DFT results

## V2MoCo9 in P-3m1
optB86b-vdW results
remark: doubtful: it includes the strain energy of another functional's geometry
enthalpy of formation: -0.16 eV per atom

## GaPd2Cu in Fm-3m
DFT (PBEsol) results
V/N: 13.5 Å³ per atom

## InGa3TlSb5 in R3m
PET-OMat-S (machine-learned potential) results
V/N: 33.1 Å³ per atom

## Ti3NbCN3 in R3m
WC results
calculated band gap: 0.00 eV

## Na2Ga2O2SSe in Pm, -1% equibiaxial strain in (001)
r2SCAN meta-GGA results
softest optical mode frequency at q = 0 (negative if unstable): 76.14 cm⁻¹
orientationally averaged electronic relative permittivity ε_r,∞: 3.712
long-wavelength index of refraction (isotropic average): 1.927

## Sn2O3 in P2_1/c
RS-DDH results
calculated lowest direct bandgap: 2.548 eV

## ordered Si0.75Ge0.25N in Pm
HSE06 hybrid DFT results
m_e*: 0.43 m_0

## ZrGe in Fm-3m
DFT (PBEsol) results
electron-phonon coupling strength λ: 0.206
mean free path of electrons at room temperature: 12.19 nm

## ordered Hg0.5Zn0.5Te in I-42d, under an applied pressure of 1.5 GPa
PET-OMAD-S (machine-learned potential) results
remark: without LO-TO splitting
ω_max(Γ): 195 cm⁻¹

## CdAl2O4 in P-42m
DFT-LDA results
V/N: 12.7 Å³ per atom

## CrAlH6 in R-3
mBJ results
m_e*: 0.93 m_0

## YInGa2N4 in I-4
RPA@r2SCAN results
enthalpy of formation: -0.63 eV per atom